DFT results

According to r2SCAN+SOC, Zn2Ir2V (Cmmm) has an orbital moments (spins along b, Ir) of 0.002 μB, an orbital moments (spins along c, V) of 0.026 μB and an orbital moments (spins along c, Ir) of 0.018 μB.
At the r2SCAN+rVV10 level, Pu2MnRb2Se6 (C2/m) shows a band centre from the valence band top (filled shells, Pu 5f) of -1.43 eV, an electrons per atom (filled shells, Se 4p) of 4.6 and a band centre from the valence band top (filled shells, Se 4p) of -2.14 eV.
At the r2SCAN+SOC level, Zn3ScP3 (P63/mmc) (remark: The undoped crystal's own electrons and holes change the coefficient by 10 μV/K or more up to 10¹⁹ per cm³ at 600 K and up to 10²⁰ at 900 K, and the second set's often at heavier doping and lower temperature too. Those values hang on the gap, and on giving electrons and holes the same relaxation time. r2SCAN usually makes a gap too narrow) shows a undoped conductivity over relaxation time (c, 300 K) of 0.0044 ×10¹⁸ per Ω m s.
At the r²SCAN level, FeZr2Sc (Immm) shows a mean spins by Hirshfeld partitioning (Fe) of 1.34 μB.
According to r2SCAN+SOC, Sn2Fe3Ge (P6/mmm) has an orbital moments (spins along c, Fe) of 0.060 μB, an orbital moments (spins along c, Sn) of 0.004 μB, an orbital moments (spins along c, Ge) of -0.001 μB, an orbital moments (spins along a, Fe) of 0.065 μB, an orbital moments (spins along a, Sn) of 0.000 μB and an orbital moments (spins along a, Ge) of 0.004 μB.
According to r2SCAN+rVV10 shifted to the HSE06 gap, SiICl2 (C2/m) has an onset of direct absorption at 10 per μm of 5.55 eV.
According to r2SCAN+SOC, Co2MgLa2 (Immm) has a magnetic anisotropy constant of 0.33 MJ/m³ and a magnetic anisotropy energy of 0.12 meV per magnetic atom.
According to r2SCAN+U, IrFeTlO6 (P312) has a field gradient Vzz (Ir) of 3.01 ×10²¹ V/m² and a field gradient's asymmetry (Ir) of 0.75.
According to r²SCAN, a neutral Au monovacancy (V_Au) in AuPdRhHf (Pmmm) (at the Au-rich extreme) has a unrelaxed formation energy of 1.95 eV.
At the r2SCAN+rVV10 level, TlSbO2 (C2/c) shows a rms displacement along one axis at 0 K (Tl) of 0.041 Å, a rms displacement along one axis at 0 K (Sb) of 0.039 Å and a rms displacement along one axis at 0 K (O) of 0.063 Å.
According to HSE06, CrMn2Na2S6 (C2/m) has a calculated band gap of 0.27 eV.
According to r2SCAN+SOC, ZnO (P63mc) (remark: The undoped crystal's own electrons and holes change the coefficient by 10 μV/K or more up to 10¹⁸ per cm³ at 900 K, and the second set's often at heavier doping and lower temperature too. Those values hang on the gap, and on giving electrons and holes the same relaxation time. r2SCAN usually makes a gap too narrow. HSE06 gives these bands a gap of 2.45 eV) has a undoped conductivity over relaxation time (a, 600 K) of 8.9e-05 ×10¹⁸ per Ω m s and a undoped conductivity over relaxation time (c, 600 K) of 8.8e-05 ×10¹⁸ per Ω m s.